Simulation summary

According to r2SCAN+rVV10 on r2SCAN geometries, cleavage along the (111) plane of BAs (F-43m, cubic) (split across an interplanar gap of 2.07 Å, exposing boron on one face and arsenic on the opposite face) (remark: not checked against measurements) has a maximum traction under rigid separation (estimated at the r2SCAN peak-traction opening) of 32.7 GPa.

At the r2SCAN+rVV10 on r2SCAN geometries level, cleavage along the (10-11) plane of AlN (P63mc, hexagonal) (wurtzite, cleaved between planes 0.39 Å apart, Al-terminated on both faces) (remark: not checked against measurements) shows a maximum traction under rigid separation (estimated at the r2SCAN peak-traction opening) of 57.2 GPa.

According to r2SCAN meta-GGA, cleavage along the (10-11) plane of TaLiO3 (R3c, rhombohedral) (LiNbO3-type, corrugated cut, interdigitation depth 0.60 Å, O outermost on each side) (remark: not checked against measurements; this cut was chosen for its relaxed work, and a flat one may break fewer bonds) has an ideal cleavage strength (rigid separation) of 35.4 GPa and a separation δ at maximum traction of 0.6 Å.